crystal  symmetry  case  method  remark  result
monoclinic zirconium(IV) oxide  -  Sr at the Zr position (Sr_Zr), net spin 2 μB at charge +2 and 1 μB at charge +1, in a metastable form at charge +1  HISS  the same atoms are lower as another defect; the host also self-traps holes; from an extrapolated curve; such barriers missed their lab check, and real ones can be far lower  classical capture barrier from the configuration-coordinate curves (hole capture at charge +1) 0.05 eV; Marcus capture barrier (hole capture at charge +1) 0.05 eV
anatase TiO2  I41/amd  vacancy of Ti, net spin 2 μB at charge 0 and 1 μB at charge -1, in a metastable form at charge -1  HISS  one charge is never the lowest (negative U); the host also self-traps holes; such barriers missed their lab check, and real ones can be far lower  classical capture barrier from the configuration-coordinate curves (hole capture at charge -1) 0.14 eV; Marcus capture barrier (hole capture at charge -1) 0.06 eV
4H-SiC  P63mc  O on C's site next to Sc on Si's site, on the hexagonal site of C and the quasi-cubic site of Si, net spin 1 μB at charge 0 and 0 μB at charge -1  HISS  from an extrapolated curve; such barriers missed their lab check, and real ones can be far lower  classical capture barrier from the configuration-coordinate curves (hole capture at charge -1) 2.44 eV